formula	space group	system	theory	remark	result
DyPSe3S	#2	Br-on-Se substitution (Br_Se), 2i position, fractional coordinates 0.43, 0.26, 0.38	r²SCAN+rVV10 with HSE06 band edges	4f levels left out	(+/0) charge transition level above the VBM 1.17 eV; (+/0) charge transition level below the CBM 0.95 eV; (0/−) charge transition level above the VBM 1.36 eV; (0/−) charge transition level below the CBM 0.77 eV
Rb2Li2SiO4	#2	vacant Si site (Vac_Si)	HSE06	further charges may be stable	(2+/+) charge transition level above the VBM 0.83 eV; (2+/+) charge transition level below the CBM 4.90 eV; (+/0) charge transition level above the VBM 1.64 eV; (+/0) charge transition level below the CBM 4.09 eV; (0/−) charge transition level above the VBM 2.74 eV; (0/−) charge transition level below the CBM 2.99 eV
rubidium dysprosium oxide RbDyO2	#166	vacant Rb site (Vac_Rb)	r²SCAN with HSE06 band edges	further charges may be stable; 4f levels left out	(0/−) charge transition level above the VBM 0.85 eV; (0/−) charge transition level below the CBM 4.23 eV
zinc telluride ZnTe	#216	vacant Zn site adjacent to a N-on-Te substitution (Vac_Zn–N_Te)	HSE06	N_Te–v_Zn can rearrange into a lower defect	(0/−) charge transition level above the VBM 0.34 eV; (0/−) charge transition level below the CBM 1.90 eV; (−/2−) charge transition level above the VBM 0.42 eV; (−/2−) charge transition level below the CBM 1.82 eV; (2−/3−) charge transition level above the VBM 1.53 eV; (2−/3−) charge transition level below the CBM 0.71 eV
zinc indium tin phosphide ZnIn2SnP4	#121	H interstitial (H_i)	r²SCAN with HSE06 band edges	-	(+/−) charge transition level above the VBM 1.18 eV; (+/−) charge transition level below the CBM 0.28 eV
rock salt BaS	#225	F-on-S substitution (F_S)	DD-RSH-CAM	-	(+/0) charge transition level above the VBM 3.85 eV; (+/0) charge transition level below the CBM 0.04 eV
ErMoO4F	P21/c	Zr on Er's site	DD-RSH-CAM	further charges may be stable; 4f levels left out	(+/0) charge transition level above the VBM 5.26 eV; (+/0) charge transition level below the CBM 1.72 eV
titanium tin oxide TiSnO4	#109	Al-on-Ti substitution (Al_Ti)	r²SCAN with HSE06 band edges	further charges may be stable	(0/−) charge transition level above the VBM 0.55 eV; (0/−) charge transition level below the CBM 2.88 eV
BaCu6Ge2S8	Pbcm	V on Cu's site, site 8e at 0.05 0.0 0.63	r²SCAN with HSE06 band edges	further charges may be stable	(2−/3−) charge transition level above the VBM 2.08 eV; (2−/3−) charge transition level below the CBM 0.01 eV
Cu2HgSiTe2S2	#5	vacant Si site (Vac_Si)	r²SCAN with HSE06 band edges	-	(2+/0) charge transition level above the VBM 0.16 eV; (2+/0) charge transition level below the CBM 0.85 eV; (0/2−) charge transition level above the VBM 0.64 eV; (0/2−) charge transition level below the CBM 0.37 eV
zinc beryllium telluride Zn3BeTe4	#215	H interstitial (H_i)	r²SCAN+rVV10 with HSE06 band edges	-	(+/−) charge transition level above the VBM 0.83 eV; (+/−) charge transition level below the CBM 1.95 eV
cubic InAs	#216	Na interstitial (Na_i)	r²SCAN+rVV10 with HSE06 band edges	-	(+/0) charge transition level above the VBM 0.42 eV; (+/0) charge transition level below the CBM 0.00 eV
barium indium oxide Ba3In2O6	#139	vacant Ba site (Vac_Ba), Wyck. 4e, frac. coords [0, 0, 0.18]	r²SCAN with HSE06 band edges	further charges may be stable	(−/2−) charge transition level above the VBM 0.60 eV; (−/2−) charge transition level below the CBM 1.49 eV
SrLa2S2F4	#139	F on the S site (F_S)	HSE06	further charges may be stable	(+/0) charge transition level above the VBM 2.70 eV; (+/0) charge transition level below the CBM 0.04 eV
Hf3GeO8	#215	vacant O site (Vac_O), Wyck. 4e, frac. coords [0.7, 0.7, 0.7]	DD-RSH-CAM	further charges may be stable	(2+/0) charge transition level above the VBM 3.69 eV; (2+/0) charge transition level below the CBM 3.51 eV
half-Heusler NbRuSb	#216	Sn-on-Sb substitution (Sn_Sb)	HSE06	-	(0/−) charge transition level above the VBM 0.00 eV; (0/−) charge transition level below the CBM 1.02 eV